Formula, Space group, Theory, Remark, Formation energy referenced to the P4/nmm phases of ZrS and ZrSe [meV per atom]
tetragonal Zr4Se3S, "I4mm, tetragonal", DFT-HSE06, doubtful: it includes the strain energy of another functional's geometry, 10.64